AlIrZn2 [I-4m2] / DFT-PBEsol / electrical resistivity at 300 K 28.2 μΩ-cm
Ti₂ScN₃ [No. 164] / DFT-PBEsol / electrical resistivity at 300 K 21.2 μΩ-cm
CaScRh2 [P4/mmm] / DFT-PBEsol / electrical resistivity at 300 K 3.7 μΩ-cm
Zr4CN [I-4m2] / DFT-PBEsol / electrical resistivity at 300 K 26.7 μΩ-cm
GaZr₂C [No. 166] / DFT-r2SCAN / electrical resistivity at 300 K 22.7 μΩ-cm
LaZrCu2Sb2 [P-3m1] / DFT-r2SCAN / electrical resistivity at 300 K 58.0 μΩ-cm
GaCu₂Zr [No. 194], same cell size and shape as ZrCu₂Sn / DFT-PBEsol / electrical resistivity at 300 K 50.5 μΩ-cm
MoSiSb [No. 107] / DFT-PBEsol / electrical resistivity at 300 K 18.7 μΩ-cm
CuIr₂Nb [No. 139] / DFT-PBEsol / electrical resistivity at 300 K 12.6 μΩ-cm
AlIn₂Sc₃ [No. 123] / DFT-r2SCAN (remark: doubtful) / electrical resistivity at 300 K 28.8 μΩ-cm
GaAuCa₂ [No. 225] / DFT-r2SCAN / electrical resistivity at 300 K 13.9 μΩ-cm
ZrTi₄ [No. 87] / DFT-r2SCAN / electrical resistivity at 300 K 79.6 μΩ-cm